First-principles data

Compound & Symmetry & System & Theory & Remark & Result \\
\hline
Pca2₁ HfO2 with Ga on 12.5% and Nb on 12.5% of the cation sites & - & cell relaxed to zero stress, single Hf24Ga4Nb4O64 SQS, lowest-energy polarization inversion path found with no imposed uniformity, 32 f.u. & GGA-PBEsol & not checked against measurements; the saddle is unconfirmed & switching barrier 13.0 meV per formula unit \\
P21/c monoclinic phase of Hf0.5Zr0.5O2 with Ga dopants at 6.25% of cation sites and charge-neutralizing O vacancies at 1.56% of sites & - & lattice-matched to the polar phase's (001) plane under 0% biaxial strain, own minimum-energy orientation, cation disorder from a single Hf15Zr15Ga2O63 SQS & r²SCAN+rVV10 & - & volume per cation site 34.29 Å³; mean in-plane stress (positive if tensile) -0.2 GPa \\
2H-AlN & - & ruthenium at an interstitial site (Ru(i)) & DD-RSH-CAM & - & distance from the Ru atom to its nearest neighbour, N (charge +3) 2.00 Å; distance from the Ru atom to its nearest neighbour, N (charge +2) 2.13 Å; distance from the Ru atom to its nearest neighbour, N (charge +1) 2.22 Å; distance from the Ru atom to its nearest neighbour, N (charge 0) 2.19 Å; distance from the Ru atom to its nearest neighbour, N (charge -1) 1.95 Å; distance from the Ru atom to its nearest neighbour, N (charge -2) 2.03 Å \\
V_O + Cl near the interface of a-HfO2 on a-In3GaZn2O8 & - & distance from interface 1 into the amorphous In3GaZn2O8: 0.5 Å & HISS & one site in one model; not checked against measurements & binding energy (positive if bound) relative to a free Cl atom (charge +1 before and after) 3.91 eV; binding energy (positive if bound) relative to a free Cl atom (Fermi level at the CBM of amorphous In3GaZn2O8) 2.40 eV \\
a-InGaZnO4 (low density, 5.24 g/cc) & - & In atom (with a share of the trapped electrons; neighbours O at 2.03, 2.14, 2.29 and 2.37 Å; nearest metal In at 2.76 Å; 2.09 Å from the defect) at an O vacancy (charge 0; the missing O was bonded to 2 In and 2 Zn; nearest metals In at 2.1 Å, In at 2.1 Å, Zn at 2.5 Å, Zn at 2.6 Å and Ga at 3.7 Å) & HSE06 ΔSCF on r²SCAN geometries & not checked against measurements; a learned potential made the glass; includes a lasting rearrangement of the glass & core-level In 3d binding-energy shift (relative to its element's mean in the defect-free film) 0.30 eV \\
vitreous LaAlO3 & - & reaction La-O + H2O → La-OH + H-O of one molecule with one La-O bond, at one 2.5 Å bond picked as typical, with the attacked La bonded to 8 O, and the leaving O to 1 Al and 3 La at angles of 92°, 98° and 104° to the bond, at the transition state & r²SCAN+rVV10 & a learned potential made the glass; other bonds change too; the attacked bond doesn't fully break; a higher saddle may lie on the way & distance from the attacked La to the leaving O 2.68 Å; distance from the attacked La to the molecule's O 2.56 Å; distance from the molecule's O to the transferred H 1.28 Å; distance from the leaving O to the transferred H 1.11 Å \\
GaAs & F-43m & Ga on As's site at the As core of the 30° Shockley partial, Burgers vector 1/6⟨112⟩, line along ⟨110⟩, glide plane (111), core structure: glide set, with its core atoms paired along the line, one defect per 16.0 Å of line & r²SCAN & this method missed its lab check in Si & binding energy to the dislocation (positive if they attract, charge 0) 1.25 eV \\
threefold-coordinated Si atom with one dangling bond and three Si neighbours, near the interface between HfSiO4 and Si(001) & - & 0.6 Å into the Si from interface 1, the upper (001) face of Si against HfSiO4, total charge 0, reaction: Si• + HF → Si-F + H & r²SCAN+rVV10 & one path at one site in one model; the released atom ends up bonded, not free; more than one step, with one saddle converged; not checked against measurements & energy of the transition state relative to the neutral dangling bond alone and HF in the gas 0.59 eV \\
P substituting for Co at the coincidence interface of Si-terminated CoSi2(111) with Ru(0001) & - & areal solute density 1/0.86 nm⁻², commensurate 7:13 surface cells, θ = 5.2°, ε(Ru) = 2%, 2% & RPBE & the same calculation in r2SCAN missed its lab check; an idealized interface, with no sites tried inside the Ru; the conductor would break within itself first & Rice-Wang change in the work of separation per solute atom (negative if embrittling) (solute on the CoSi2 fracture surface) -0.86 eV \\
wurtzite ZnO & - & copper at the zinc position (Cu(Zn)), charge +1, spin 1, about C1 symmetry, nucleus: Cu with 4 O at 1.88 to 1.91 Å, part of the defect and with the most spin & HSE & transition-metal guests' couplings missed their lab check; the orbital term is left out, and may be large & axial ⁶³Cu hyperfine coupling b (A∥ = a + 2b) -41.2 MHz \\
the gas-phase ion-pair formation e⁻ + GaMeBr → GaMe⁺ + Br⁻ + e⁻ & - & - & r²SCAN-D4//ωB97X-D3(BJ) & not checked against measurements & thermochemical threshold energy at 0 K 7.04 eV \\
t-ZrO2 (110) slab in vacuum (P42/nmc, 4 cation layers) & - & each surface loses 2 O per 26 Å² cell and gains 2 F per O lost, hkl referred to a 3.6 × 3.6 × 5.2 Å cell & one-shot HSE06 on r²SCAN+rVV10 orbitals and geometries & not checked against measurements & energy of the crystal that it was cut from relative to the bulk monoclinic (P21/c) phase 96.6 meV per cation \\
CHC adsorbed on O-precovered Ru(0001) with 11.8 O atoms per nm² & - & 1.02 nm² of surface per periodic cell & optB88-vdW//rev-vdW-DF2 & the same calculation in rev-vdW-DF2 missed its lab check on clean surfaces & formation energy (against CH4(g) and H2(g)) 3.72 eV; change in adsorption energy from the clean surface (positive if weaker) 1.76 eV \\
alpha-quartz SiO2 & P3221 & N on O's site, in its lowest form at each charge & r²SCAN & not checked against measurements & transition level above valence band (+1/0) 0.53 eV; pressure coefficient of the transition level's height above the valence band (+1/0) -3 meV/GPa; pressure coefficient of the transition level's depth below the conduction band (+1/0) 96 meV/GPa \\
clean (110) facet of Mo & - & reaction MoO2(acac)2 → MoO2(acac)2* (between the inhibitors; MoO2(acac)2 = bis(acetylacetonato)dioxomolybdenum) at a full inhibitor layer of bis(dimethylamino)dimethylsilane (bound by SiMe2(NMe2)2 → SiC6H17N2* + ½ H2; 2.0 per nm²), cell footprint 1.54 nm² & optB88-vdW//r²SCAN+rVV10 & not checked against measurements; the inhibitors move aside, over an unknown barrier & reaction energy (from the separated reactants to the adsorbed products) -1.65 eV \\
carbon–titanium neutral-atom pair in isolation & - & classical trajectories on the repulsive branch of the lowest potential curve found, at the stated c.m. energy & scalar-relativistic r²SCAN & not checked against measurements & momentum-transfer cross section (at 100 eV) 1.88 Å²; momentum-transfer cross section (at 300 eV) 1.09 Å²; momentum-transfer cross section (at 1000 eV) 0.474 Å²; momentum-transfer cross section (at 3000 eV) 0.188 Å² \\
the reaction CH3C* + O* → CH2C* + OH* on Cu(111) & - & - & harmonic transition-state theory on optB88-vdW//rev-vdW-DF2 & the same calculation in rev-vdW-DF2 missed its lab check on barriers & log10 of the forward rate constant in s⁻¹ (200 °C, per site at unit coverages) 4.6; log10 of the forward rate constant in s⁻¹ (300 °C, per site at unit coverages) 6.0; log10 of the forward rate constant in s⁻¹ (400 °C, per site at unit coverages) 6.9; log10 of the backward rate constant in s⁻¹ (300 °C, per site at unit coverages) 3.1 \\
decomposition of SiH2Cl* into SiH2* and Cl* over Ni/Si-terminated NiSi(010) (lattice constants ordered b < a < c) & - & - & harmonic transition-state theory on rev-vdW-DF2 & this method missed its lab check on barriers & log10 of the forward rate constant in s⁻¹ (200 °C) 12.0; log10 of the forward rate constant in s⁻¹ (300 °C) 12.0; log10 of the forward rate constant in s⁻¹ (400 °C) 12.0; log10 of the backward rate constant in s⁻¹ (300 °C, per site at unit coverages) 6.2 \\
Al_Ta in a stack of (001)-oriented m-HfO2 between (001)-oriented TaC electrodes & - & electrode termination layer at interface 1, bonded to 5 C and 1 O atoms, sheet density 7.5×10¹³/cm² & r²SCAN & one site in one model; includes another atom's leaving its site & length of the Al atom's shortest bond, to C 2.02 Å; Bader charge of the Al atom 2.37 e \\
dimerized (100) face of Si0.5Ge0.5, each dimer carrying OH on its silicon atom and H on its germanium atom, with the OH groups zigzagging from side to side along the row & - & Cl atom (in Cl2HMoO2; bonded to Mo; accepting an H bond from O; one of 2 alike) of reacted MoO2Cl2 (split into Cl2MoO (on Ge and H) and O (on Ge and Si)), θ = 0.82 nm⁻² & r²SCAN+rVV10 & one random arrangement of the alloy; other products may be lower & bond length Cl-Mo 2.37 Å; hydrogen-bond length from H to its acceptor (accepted from O) 2.37 Å; height above the adsorbate-free surface's top heavy atom 0.9 Å \\
SiC & P63mc, No. 186 & 4H, uniaxial tensile stress along [2-1-10] & r²SCAN & - & transverse strain (along [0001], at 30% tensile strain) -3.0 %; transverse strain (along [0001], at 32.5% tensile strain) -3.4 %; transverse strain (along [0001], at 35% tensile strain) -3.8 %; transverse strain (along [0001], at 37.5% tensile strain) -4.2 % \\
gas-phase ion-pair formation e⁻ + BHEt2 → BEt2⁺ + H⁻ + e⁻ & - & - & PBE0-D3(BJ)//ωB97X-D3(BJ) & not checked against measurements & thermochemical threshold energy at 0 K 9.55 eV \\
the reaction AlH3(N(CH3)3)* → AlH2(N(CH3)3)* + H* on Ni(111) & - & - & rev-vdW-DF2 & this method missed its lab check; it probably has a faster way to split & activation barrier from the adsorbed reactant 0.01 eV; energy of the transition state relative to the gas-phase reactant -2.92 eV \\
[Fe(C2F3O2)(H2O)5]²⁺ in aqueous solution & - & octahedral, sextet, ligand bound by 1 carboxyl O; ligand, in any protonation state: trifluoroacetate & ωB97M-V/SMD//B3LYP-D4 with no outer waters & - & intrinsic atomic orbital charge on Fe 1.99 e; intrinsic atomic orbital charge on the trifluoroacetate ligand -0.68 e; mean intrinsic atomic orbital charge per water ligand 0.14 e; intrinsic atomic orbital charge on the most positive H 0.457 e; spin population on Fe 4.39 \\